Simulation summary

Crystal, Symmetry, System, Functional, Result
CsCrCl3, C2/c, -, HSE06 hybrid DFT, calculated smallest direct gap 3.32 eV
monoclinic FePO4·2H2O, -, -, r2SCAN+U, number of 3d electrons per iron atom in filled states 5.6; DOS-weighted average of E − E_VBM over occupied Fe 3d states -5.56 eV; number of 1s electrons per hydrogen atom in filled states 0.3; DOS-weighted average of E − E_VBM over occupied H 1s states -6.80 eV; number of 3p electrons per phosphorus atom in filled states 1.0; DOS-weighted average of E − E_VBM over occupied P 3p states -4.79 eV
KScW2O8, C2/c, -, r2SCAN meta-GGA, conduction-band density-of-states effective mass 3.9 m_e; conduction band effective density of states Nc at room temperature 2e+20 cm^-3; gap to the next-higher conduction band 0.14 eV; effective mass of a hole (m*h) 3.6 m_e; hole density-of-states effective mass 4.3 m_e; Nv at room temperature 2.2e+20 cm^-3
Sr2Pt4Si3Sb, P-4m2, -, r2SCAN meta-GGA, "unscreened free-electron (Drude) plasma energy 4.67 eV; minimum principal-axis bare plasma energy ħω_p,min 2.32 eV; lowest plasmon excitation energy 15.50 eV; negative of the ratio of the real to the imaginary part of the permittivity at 633 nm 0.59; percentage of solar radiation absorbed by an opaque slab 37 %; luminous transmittance of a 10 nm thick film 32 %"
NbAlB4, Immm, -, r2SCAN meta-GGA, average volume per atom 9 A^3/atom
CsGd(SeO4)2, P-3, -, HSE06 hybrid DFT, calculated E_gap 6.2 eV
K2LiCrH6, P-3m1, -, r2SCAN meta-GGA, average K Bader charge 0.83 e; average Li Bader charge 0.87 e; average Cr Bader charge 1.20 e; average H Bader charge -0.62 e
Mn2VI6, C2/m, -, r2SCAN+U+rVV10, V–I nearest-neighbor distance 2.87 angstrom; Mn–I nearest-neighbor distance 2.91 angstrom
TiTaRh2, P4/mmm, -, r2SCAN meta-GGA, "CIE 1976 lightness 79; a* coordinate in CIELAB color space 0.00; b* value 3; CIE 1976 a,b chroma 3"
Na6VBr6Cl2, Fm-3m, -, r2SCAN+SOC, magnetocrystalline anisotropy constant -0.0021 MJ/m³; magneto-crystalline anisotropy energy E_MCA -0.0049 meV per magnetic atom
Li2CeBiS4, P2/m, -, r2SCAN meta-GGA, average volume per atom 22 A^3/atom
PdCuGa2, P4/mmm, -, r2SCAN meta-GGA, interband contribution to ε2 at 3 eV 8.3; interband contribution to ε2 at 5 eV 8.4
Mg2HfZr9, P4/mmm, -, r2SCAN meta-GGA, number of 5d electrons per hafnium atom in filled states 3.0; occupied Hf 5d band centre relative to EF -1.50 eV; number of 4d electrons per zirconium atom in filled states 3.2; occupied Zr 4d band centre relative to EF -1.30 eV
Na3NiCr3S8, R-3m, -, r2SCAN meta-GGA, asymptotic Curie temperature -26 K
Sb3AsS6, Cmc2_1, -, HSE06 hybrid DFT, "calculated smallest direct gap 2.13 eV; calculated band gap with SOC 2.07 eV; calculated direct gap Eg,dir with spin-orbit coupling included 2.11 eV"
Th2N2Po, I4/mmm, -, HSE06 hybrid DFT, calculated E_gap 2.0 eV
Ba3Ge4Si2, C2/m, -, r2SCAN meta-GGA, Ba 5d partial density of states at the Fermi level per eV per Ba atom 0.38; Ge 4s partial density of states at the Fermi level per eV per Ge atom 0.014; Ge 4p partial density of states at the Fermi level per eV per Ge atom 0.30; Si 3p partial density of states at the Fermi level per eV per Si atom 0.31
PrAuBi2, P4/nmm, -, r2SCAN+rVV10, density of states at the Fermi energy including spin-orbit interaction 0.34 per eV per atom
Na3Ca2RuO6, C2/m, -, r2SCAN shifted to the HSE06 gap, "refractive index at 589 nm normal to the ab plane 2.05; n (E ∥ a, λ = 589 nm) 2.12; nb(589 nm) 2.12"
K3Ce3MgSe8, R-3m, -, r2SCAN+rVV10, transport spin polarization Pt 100 %
W2Rh, I4/mmm, -, r2SCAN meta-GGA, smallest rhodium–rhodium separation d_min 2.72 angstrom; smallest tungsten–tungsten separation d_min 2.72 angstrom
TiV2Al4, I4/mmm, -, r2SCAN meta-GGA, interband contribution to ε2 at 0.5 eV 72; interband contribution to ε2 at 0.75 eV 52; interband contribution to ε2 at 1 eV 37; interband contribution to ε2 at 1.25 eV 29; interband contribution to ε2 at 1.5 eV 24; interband contribution to ε2 at 2 eV 20
Sc2HfTiN4, P2/m, -, r2SCAN meta-GGA, "CIE 1976 lightness 57; a* coordinate in CIELAB color space 38; b* value 17; CIE 1976 a,b chroma 42"
HfNb3C2As2, P3m1, -, r2SCAN meta-GGA, Nb–C nearest-neighbor distance 2.24 angstrom; Hf–C nearest-neighbor distance 2.28 angstrom; Nb–As nearest-neighbor distance 2.65 angstrom
Ba2AlAmO5, P2_1, -, HSE06 hybrid DFT, calculated smallest direct gap 2.72 eV
BaCaBiSbO6, P222, 121Sb Mössbauer parameters, r2SCAN meta-GGA, Sb isomer shift relative to InSb 7.64 mm/s; quadrupolar coupling constant at the Sb nucleus 0.56 mm/s; zz component of the Sb electric-field-gradient tensor in its principal axis system -1.28 ×10²¹ V/m²; (Vxx − Vyy)/Vzz at the Sb site 0.91
Li2Sr3Zn2P4, P-3m1, -, r2SCAN meta-GGA, zz component of the Li electric-field-gradient tensor in its principal axis system 0.41 ×10²¹ V/m²; (Vxx − Vyy)/Vzz at the Li site 0.00; absolute value of eQV_zz/h at the lithium nucleus 0.396 MHz; highest zero-field quadrupole resonance frequency of the Li nuclei 0.198 MHz; zz component of the Zn electric-field-gradient tensor in its principal axis system -0.83 ×10²¹ V/m²; (Vxx − Vyy)/Vzz at the Zn site 0.00
Y3Pt5Si, Imma, -, r2SCAN meta-GGA, interband contribution to ε2 at 3 eV 13; interband contribution to ε2 at 5 eV 8.6
Sc3Mg2Cu3, Immm, -, r2SCAN meta-GGA, hyperbolic bandwidth 0.00 eV; average interband ε₂ between 800 and 2500 nm 27
SbF3, C2/m, -, r2SCAN+rVV10, electron effective mass at 21° from the c axis 0.87 m_e; me* at 6° from [101] 1.2 m_e; b-axis electron effective mass 1.5 m_e
RbCuPuTe2Se, P2_1/m, -, r2SCAN+rVV10, average volume per atom 32 A^3/atom
HfCuGe, I4/mmm, -, r2SCAN meta-GGA, average volume per atom 16 A^3/atom